Calculated properties

B3LYP-D4/C-PCM with 12 explicit outer waters run on aqueous species Mn(H₂O)₆²⁺, geometry: octahedral, multiplicity: 6 finished: average Mn–OH₂ bond length = 2.230 Å, average number of H-bonds donated to outer-shell waters = 12, mean H-bond count with outer waters (solute as acceptor) = 3.5